Calculated properties

We ran PBEsol on the band of the antisymmetric Si-O stretch of O bonded to two Si (one mode per cell) at the reacting site before the step O-SiMe3* + SiH2(NEt2)2 → O-SiH2(NEt2)* + SiMe3(NEt2) (earlier: SiMe3(NMe2) binds at O-H and loses NMe2 as HNMe2) on Q³ α-cristobalite SiO2(101) surface (4.9 SiOH nm⁻²) (1.6 nm² cell) and found that its mean length of the stretching bonds is 1.637 Å.